{"compound": "Sr4VO6", "space_group": "R-3c", "method": "r2SCAN", "volume [A^3/atom]": 14.6}
{"compound": "CaSn3Te4", "space_group": "I4132", "method": "r2SCAN", "volume [A^3/atom]": 32.7}